Computed values

crystal & space group & system & theory & remark & result & experiment \\
\hline
Cu2InGaO4 & #164 & - & revPBE+D3(BJ)+U & - & theoretical E_gap 0.70 eV & - \\
Al (aluminium) & - & slab model of the (0001) surface, with a thickness of about 12 Å & DFT-PBE & - & lattice parameter along the a axis 2.840 angstrom; mean nearest-neighbor separation 2.840 angstrom; thickness d from the bottommost to the topmost atom 9.482 angstrom & - \\
cubic strontium titanium oxide & #221 & yttrium-on-strontium substitution, 1 out of 8 & MS2 & doubtful: it includes the strain energy of another functional's geometry & substitutional energy -0.01 eV & - \\
WMoS3Se & #8 & 2D slab, N = 2 layers & PBE+D3(BJ) & - & theoretical E_gap 1.07 eV & - \\
TaAsBr & - & neutral missing bromine atom in a sheet, supercell of 36 atoms & DFT-PBE & doubtful & work function 3.81 eV & - \\
Ta2NbWC4 & #156 & zirconium-on-tantalum substitution (site 2 of 2), 1 out of 8 & DFT-PBEsol & - & lattice parameter along the a axis 3.114 angstrom; c-axis length 10.57 angstrom; mean dopant-site bond length (CN = 6) 2.282 angstrom; volume change per atom 0.823 % & - \\
NaLi3Ge8N12 & #8 & - & DFT-PBEsol & doubtful & orientationally averaged effective hole mass (harmonic average) 3.014 m_e & - \\
HfNb3N4 & #44 & (100) surface, 4.5 Å slab & DFT (r2SCAN) & - & work function 3.96 eV & - \\
delta-Al3Ni2 & #164 & (0001) surface, 4.9 Å slab & DFT (r2SCAN) & - & theoretical E_gap 0.00 eV & - \\
Ge2Si & #11 & boron-on-silicon substitution, 1 out of 8 & GFN1-xTB (tight binding) & - & theoretical E_LUMO − E_HOMO 0.000 eV & - \\
2H-zinc(II) sulfide & - & (10-10) surface, 13.3 Å slab & DFT-PBE & - & theoretical smallest valence-to-conduction band gap at the same k-point 2.175 eV & bulk ZnS (2H, P63mc): band gap 3.91 eV (2 K, gap at Gamma) \\
Ga2Al3As5 & #119 & (100) surface, 6.1 Å slab & PET-MAD-S 1.6+D3(BJ) (machine-learned potential) & - & surface energy 0.96 J/m^2 & - \\
AuCu3-type LuPd3 & - & (111) surface, 9.3 Å slab & rev-vdW-DF2 & doubtful: it includes the strain energy of another functional's geometry & surface energy 1.75 J/m^2 & - \\
AgNbO3 (silver niobium oxide) & #148 & - & GLLB-SC & doubtful & orientationally averaged effective hole mass (harmonic average) 2.318 m_e & - \\
diamond cubic elemental silicon & - & (111) surface, H-terminated 9.4 Å slab & DFT-PBEsol & - & E_vac − E_CBM 3.79 eV & - \\
PtNiAl2 & #31 & (100) surface, 6.2 Å slab & PBE+rVV10L & doubtful: it includes the strain energy of another functional's geometry & surface energy 1.86 J/m^2 & - \\